[r2SCAN+rVV10] MgAl2O4 glass, reaction Mg-O + H2O → Mg-OH + H-O of one molecule with one Mg-O bond, at one 2.2 Å bond picked as typical, with the attacked Mg bonded to 5 O, and the leaving O to 2 Al and 2 Mg at angles of 90°, 95° and 106° to the bond, in the product (remark: a learned potential made the glass; other bonds change too): Bader effective charge of the Mg being attacked = 1.69 e, net Bader charge on the departing O = -1.49 e, Bader charge on the O atom of the molecule = -1.53 e, Bader charge of the transferred hydrogen = 0.61 e